We ran r2SCAN+rVV10 with HSE06 band edges on Cmcm CaTi2O4(001) on P63/m Ca5P3O12F(10-11) (remark: this method failed a lab check: a barrier's change between two metals on one substrate) and found that its E_c − E_F at the interface is 2.15 eV and its E_F − E_v at the interface is 5.40 eV.
We ran r2SCAN+rVV10 on a ZrH2(101)/CaGeN2(110) stack and found that its shortest interatomic distance across the interface is 2.03 Å and its interface dipole Δ is 0.62 eV.
When Ir(111) on B-ended AlB2(0001) (aluminium diboride structure) is calculated with r2SCAN+rVV10 (remark: this method failed its lab check), the work of separation is 3.96 J m-2, the work of adhesion (lesser of the work of separation and twice the metal surface energy) is 3.96 J m-2 and the equilibrium wetting angle θ_eq is 69 degrees.
When a V2B3(010)/AlN(10-10) stack is calculated with r2SCAN+rVV10 (remark: this method failed a lab check: work of separation), the work of separation is 2.79 J m-2.
When Ga incorporated on Al or In sites at the In0.5Al0.5As/InP(001) heterojunction interface (sheet concentration of 1.43×10¹⁴ atoms/cm²) is calculated with DFT (r2SCAN), the segregation energy from bulk InP is -0.03 eV, the segregation energy from bulk In0.5Al0.5As is -0.07 eV, the dopant energy in bulk In0.5Al0.5As relative to bulk InP is 0.04 eV and the change in band lineup (In0.5Al0.5As minus InP) is 0.00 eV.
When P-3m1 CaMg2As2(0001) on I41/a CaMoO4(001) is calculated with r2SCAN+rVV10 with HSE06 band edges, the valence band offset ΔE_v (positive if lower in CaMoO4) is 4.47 eV and the conduction band offset ΔE_c (positive if lower in CaMoO4) is 1.49 eV.
When a ScGe2(010)/Ba2CaWO6(110) stack is calculated with r2SCAN+rVV10 (remark: this method failed a lab check: work of separation), the work of separation is 1.58 J m-2.
We ran r2SCAN+rVV10 on the 2D heterostructure WSeTe/MoxW1−xTe2 (x = 0.5) and found that its binding energy E_b is 17.39 meV/Å², its interlayer distance d is 3.916 Å and its interface dipole Δ is -0.05 eV.